{"compound": "CN2OSe2", "space_group": "P212121", "method": "r2SCAN+D3(BJ)", "threshold energy for strong absorption (10 per micrometer) [eV]": 1.814, "R(589 nm) [%]": 33.16, "RI at 589 nm": 2.875, "extinction coefficient at 589 nm": 1.480, "RI at 193 nm": 1.725, "extinction coefficient at 193 nm": 0.562}
{"compound": "ScInS3", "space_group": "Cmc21", "method": "rev-vdW-DF2", "threshold energy for strong absorption (10 per micrometer) [eV]": 2.371, "R(589 nm) [%]": 30.71, "RI at 589 nm": 3.479, "extinction coefficient at 589 nm": 0.148, "RI at 193 nm": 1.932, "extinction coefficient at 193 nm": 1.807}
{"compound": "cubic perovskite lead hafnate", "method": "evGW0@r2SCAN", "threshold energy for strong absorption (10 per micrometer) [eV]": 3.900, "R(589 nm) [%]": 18.36, "RI at 589 nm": 2.500, "extinction coefficient at 589 nm": 0.000, "RI at 193 nm": 2.681, "extinction coefficient at 193 nm": 1.558}
{"compound": "CdSc₂SnO₆", "space_group": "R3", "system": "+1% uniaxial strain along [0001]", "method": "DFT-PBEsol", "threshold energy for strong absorption (10 per micrometer) [eV]": 3.842, "R(589 nm) [%]": 15.59, "RI at 589 nm": 2.305, "extinction coefficient at 589 nm": 0.000, "RI at 193 nm": 1.987, "extinction coefficient at 193 nm": 1.388}